## monoclinic SrBaCs₂F₆ (P2₁/c, #14)
r2SCAN + SOC results
bandgap (r2SCAN, SOC included): 6.84 eV